MgOsO4 (No. 65) by a learned potential, on slabs that it relaxed and DFT didn't => mean surface energy γ of the equilibrium morphology (slabs relaxed by ML force field, not by DFT) 1.146 J m⁻², percentage area of the dominant form in the equilibrium habit, from slabs optimised with a machine-learned interatomic potential and not DFT 37 %, flatness of the Wulff polyhedron based on surface slabs relaxed only with a machine-learned force field 1.05, equilibrium crystal shape (ECS) elongation from MLFF-relaxed slabs without DFT relaxation 1.22, sphericity Ψ of the Wulff construction from slabs optimized with a machine-learned interatomic potential and not with DFT 0.93